[r2SCAN] SrCu2Si2 (I4/mmm, tetragonal), r2SCAN structure: a-axis ρ₀λ figure of merit in the constant-mean-free-path approximation = 13.9 ×10⁻¹⁶ Ω m², ρ₀λ product along c (constant mean free path approximation) = 10.3 ×10⁻¹⁶ Ω m², ρ_0λ from the directionally averaged conductivity in the constant-mean-free-path approximation = 12.5 ×10⁻¹⁶ Ω m²
[HSE06] hcp zinc metal (remark: not checked against measurements): a-axis ρ₀λ figure of merit in the constant-mean-free-path approximation = 10.5 ×10⁻¹⁶ Ω m², ρ₀λ product along c (constant mean free path approximation) = 7.82 ×10⁻¹⁶ Ω m², (ρ₀λ)_avg, average over transport directions, constant mean free path = 9.45 ×10⁻¹⁶ Ω m²
[LAK] KHg (P-1, triclinic), r2SCAN structure, axes a < b < c: ρ_0λ from the directionally averaged conductivity in the constant-mean-free-path approximation = 39.6 ×10⁻¹⁶ Ω m²
[r2SCAN + spin-orbit coupling] 1T-TiTe2 (P-3m1), r2SCAN structure (remark: without dispersion, so weakly bound layers or chains may lie too far apart; the lattice has imaginary phonons at 295 K in one or more functionals): a-axis ρ₀λ figure of merit in the constant-mean-free-path approximation = 26.3 ×10⁻¹⁶ Ω m², ρ₀λ product along c (constant mean free path approximation) = 139 ×10⁻¹⁶ Ω m², ρ_0λ from the directionally averaged conductivity in the constant-mean-free-path approximation = 36.0 ×10⁻¹⁶ Ω m²
[LAK] Ti5Al2C3 (R-3m), r2SCAN structure: a-axis ρ₀λ figure of merit in the constant-mean-free-path approximation = 13.7 ×10⁻¹⁶ Ω m², ρ₀λ product along c (constant mean free path approximation) = 73.3 ×10⁻¹⁶ Ω m², ρ_0λ from the directionally averaged conductivity in the constant-mean-free-path approximation = 18.8 ×10⁻¹⁶ Ω m²
[RPBE] AlB2-type scandium diboride (P6/mmm, hexagonal) (remark: not checked against measurements): a-axis ρ₀λ figure of merit in the constant-mean-free-path approximation = 9.68 ×10⁻¹⁶ Ω m², ρ₀λ product along c (constant mean free path approximation) = 11.5 ×10⁻¹⁶ Ω m², (ρ₀λ)_avg, average over transport directions, constant mean free path = 10.2 ×10⁻¹⁶ Ω m²
[LAK] BaPt (P6_3/mmc, hexagonal), r2SCAN structure: a-axis ρ₀λ figure of merit in the constant-mean-free-path approximation = 49.5 ×10⁻¹⁶ Ω m², ρ₀λ product along c (constant mean free path approximation) = 42.9 ×10⁻¹⁶ Ω m², ρ_0λ from the directionally averaged conductivity in the constant-mean-free-path approximation = 47.1 ×10⁻¹⁶ Ω m²
[r2SCAN + spin-orbit coupling] fcc elemental rhodium (remark: not checked against measurements): ρ₀λ product (constant mean free path approximation) = 3.31 ×10⁻¹⁶ Ω m²
[PBEsol] cubic Laves phase SrPd2 (Fd-3m), r2SCAN structure: ρ₀λ product (constant mean free path approximation) = 23.8 ×10⁻¹⁶ Ω m²
[r2SCAN] Heusler Cu2HfAl, r2SCAN structure: ρ₀λ product (constant mean free path approximation) = 11.8 ×10⁻¹⁶ Ω m²
[RPBE] MnP-type nickel monosilicide (remark: not checked against measurements): a-axis ρ₀λ figure of merit in the constant-mean-free-path approximation = 10.5 ×10⁻¹⁶ Ω m², resistivity–mean free path product for transport along b, constant-λ approximation = 13.0 ×10⁻¹⁶ Ω m², ρ₀λ product along c (constant mean free path approximation) = 15.0 ×10⁻¹⁶ Ω m², (ρ₀λ)_avg, average over transport directions, constant mean free path = 12.6 ×10⁻¹⁶ Ω m²
[PBEsol] Sr3Al2Ge2 (Immm), r2SCAN structure, axes a < b < c: a-axis ρ₀λ figure of merit in the constant-mean-free-path approximation = 23.9 ×10⁻¹⁶ Ω m², resistivity–mean free path product for transport along b, constant-λ approximation = 37.8 ×10⁻¹⁶ Ω m², ρ₀λ product along c (constant mean free path approximation) = 325 ×10⁻¹⁶ Ω m², ρ_0λ from the directionally averaged conductivity in the constant-mean-free-path approximation = 42.0 ×10⁻¹⁶ Ω m²
[r2SCAN] Y5Pt3 (P6_3/mcm, hexagonal), r2SCAN structure: a-axis ρ₀λ figure of merit in the constant-mean-free-path approximation = 29.8 ×10⁻¹⁶ Ω m², ρ₀λ product along c (constant mean free path approximation) = 12.7 ×10⁻¹⁶ Ω m², ρ_0λ from the directionally averaged conductivity in the constant-mean-free-path approximation = 20.6 ×10⁻¹⁶ Ω m²
[LAK] K2Ni12As7 (P-6, hexagonal), r2SCAN structure: a-axis ρ₀λ figure of merit in the constant-mean-free-path approximation = 42.0 ×10⁻¹⁶ Ω m², ρ₀λ product along c (constant mean free path approximation) = 10.3 ×10⁻¹⁶ Ω m², ρ_0λ from the directionally averaged conductivity in the constant-mean-free-path approximation = 20.8 ×10⁻¹⁶ Ω m²
[HSE06] Ca3Al2Si2 (Immm, orthorhombic), r2SCAN structure, axes a < b < c: a-axis ρ₀λ figure of merit in the constant-mean-free-path approximation = 23.2 ×10⁻¹⁶ Ω m², resistivity–mean free path product for transport along b, constant-λ approximation = 30.0 ×10⁻¹⁶ Ω m², ρ₀λ product along c (constant mean free path approximation) = 266 ×10⁻¹⁶ Ω m², ρ_0λ from the directionally averaged conductivity in the constant-mean-free-path approximation = 37.4 ×10⁻¹⁶ Ω m²
[r2SCAN] tetraberyllium boride (P4/nmm, tetragonal), r2SCAN structure: a-axis ρ₀λ figure of merit in the constant-mean-free-path approximation = 11.5 ×10⁻¹⁶ Ω m², ρ₀λ product along c (constant mean free path approximation) = 26.1 ×10⁻¹⁶ Ω m², ρ_0λ from the directionally averaged conductivity in the constant-mean-free-path approximation = 14.1 ×10⁻¹⁶ Ω m²
[HSE06] HfNiGa (P-62m), r2SCAN structure: a-axis ρ₀λ figure of merit in the constant-mean-free-path approximation = 373 ×10⁻¹⁶ Ω m², ρ₀λ product along c (constant mean free path approximation) = 8.86 ×10⁻¹⁶ Ω m², ρ_0λ from the directionally averaged conductivity in the constant-mean-free-path approximation = 25.4 ×10⁻¹⁶ Ω m²
[PBEsol] 9R Li (R-3m) (remark: not checked against measurements): a-axis ρ₀λ figure of merit in the constant-mean-free-path approximation = 9.66 ×10⁻¹⁶ Ω m², ρ₀λ product along c (constant mean free path approximation) = 9.51 ×10⁻¹⁶ Ω m², (ρ₀λ)_avg, average over transport directions, constant mean free path = 9.61 ×10⁻¹⁶ Ω m²
[r2SCAN] Lu6Ni2Ga (Immm, orthorhombic), r2SCAN structure, axes a < b < c: a-axis ρ₀λ figure of merit in the constant-mean-free-path approximation = 24.4 ×10⁻¹⁶ Ω m², resistivity–mean free path product for transport along b, constant-λ approximation = 36.1 ×10⁻¹⁶ Ω m², ρ₀λ product along c (constant mean free path approximation) = 44.1 ×10⁻¹⁶ Ω m², ρ_0λ from the directionally averaged conductivity in the constant-mean-free-path approximation = 32.8 ×10⁻¹⁶ Ω m²
[LAK] anti-ThCr2Si2-type La2BiO2, r2SCAN structure: a-axis ρ₀λ figure of merit in the constant-mean-free-path approximation = 19.1 ×10⁻¹⁶ Ω m², ρ₀λ product along c (constant mean free path approximation) = 19300 ×10⁻¹⁶ Ω m², ρ_0λ from the directionally averaged conductivity in the constant-mean-free-path approximation = 28.7 ×10⁻¹⁶ Ω m²
[r2SCAN + spin-orbit coupling] orthorhombic platinum dibismuthide, r2SCAN structure, axes a < b < c (remark: without dispersion, so weakly bound layers or chains may lie too far apart): a-axis ρ₀λ figure of merit in the constant-mean-free-path approximation = 86.4 ×10⁻¹⁶ Ω m², resistivity–mean free path product for transport along b, constant-λ approximation = 55.2 ×10⁻¹⁶ Ω m², ρ₀λ product along c (constant mean free path approximation) = 86.6 ×10⁻¹⁶ Ω m², ρ_0λ from the directionally averaged conductivity in the constant-mean-free-path approximation = 72.7 ×10⁻¹⁶ Ω m²
[r2SCAN] Mg2Rh (I4/mmm) (remark: not checked against measurements): a-axis ρ₀λ figure of merit in the constant-mean-free-path approximation = 14.9 ×10⁻¹⁶ Ω m², ρ₀λ product along c (constant mean free path approximation) = 10.7 ×10⁻¹⁶ Ω m², (ρ₀λ)_avg, average over transport directions, constant mean free path = 13.2 ×10⁻¹⁶ Ω m²
[r2SCAN] SrAlSi (P-6m2, hexagonal), r2SCAN structure: a-axis ρ₀λ figure of merit in the constant-mean-free-path approximation = 17.1 ×10⁻¹⁶ Ω m², ρ₀λ product along c (constant mean free path approximation) = 28.7 ×10⁻¹⁶ Ω m², ρ_0λ from the directionally averaged conductivity in the constant-mean-free-path approximation = 19.8 ×10⁻¹⁶ Ω m²
[r2SCAN + spin-orbit coupling] Ca3Pb (Pm-3m, cubic), r2SCAN structure (remark: its Fermi surface is small, so slight doping could change this greatly; it has a gap, or nearly one, in some functional, so may be no metal; the lattice has imaginary phonons at 295 K in one or more functionals): ρ₀λ product (constant mean free path approximation) = 175 ×10⁻¹⁶ Ω m²